First-principles data

## crystalline PtV on amorphous HfO2 with 7 O/nm² between them
r2SCAN results
remark: a learned potential made the glass; this method failed its lab check
gate electrode EWF: 5.013 eV

## P63/mmc Al5C3N(0001) on Cm AlGa3N4(010) [wurtzite (11-20)]
r2SCAN+rVV10 with HSE06 band edges results
ΔEv (Al5C3N relative to AlGa3N4): 1.06 eV
ΔEc (Al5C3N relative to AlGa3N4): -0.37 eV

## F as an interstitial at the interface of Er3Si5(0001) on Si(111), 1.3×10¹⁴ per cm²
r2SCAN results
remark: an idealized interface; this method failed its lab check
barrier height for electrons (ΦB,n): 0.08 eV
Schottky barrier height to p-type material, φBp: 0.70 eV

## LaMg2(110) [Fd-3m]/AgInS2(101) [I-42d]
r2SCAN+rVV10 with HSE06 band edges results
remark: this method failed a lab check: a barrier's change between two metals on one substrate
Schottky barrier height for electrons: -0.12 eV
Schottky barrier height for holes: 1.57 eV

## film of La2TiO5(001) [Pnma] on ZnTe(110) [F-43m]
r2SCAN+rVV10 with HSE06 band edges results
ΔEv (La2TiO5 relative to ZnTe): -2.11 eV
ΔEc (La2TiO5 relative to ZnTe): 0.95 eV

## MgF2(101) [P42/mnm]/Ru(0001) [P63/mmc] interface
r2SCAN+rVV10 results
remark: an idealized interface; this method failed its lab check
inverse areal capacitance of the interface with ions free to relax: -2.4 m²/F
ΔEOT (relaxed ions): -0.8 Å

## TiNi2Ga deposited on AlGaAs2(110)
r2SCAN results
interfacial energy σ: 0.61 J/m^2

## crystalline TiW in contact with Al2O3, with 2 O/nm² at the interface
r2SCAN results
remark: a learned potential made the glass; this method failed its lab check
gate electrode EWF: 4.090 eV

## Nb5Te4(100) [I4/m]/As2Te3(001) [C2/m] interface
r2SCAN+rVV10 results
shortest nearest-neighbor distance across the interface: 2.66 Å
interface dipole: -0.47 eV

## MoSi2 deposited on ZnTe(110)
r2SCAN results
interfacial energy σ: 2.02 J/m^2

## Sn(101) [I41/amd]/BP(110) [F-43m]
r2SCAN+rVV10 with HSE06 band edges results
remark: this method failed a lab check: a barrier's change between two metals on one substrate
Schottky barrier height for electrons: 1.43 eV
Schottky barrier height for holes: 0.52 eV

## Ta2AlC deposited on 6H-SiC(0001)
r2SCAN results
interfacial energy σ: 0.62 J/m^2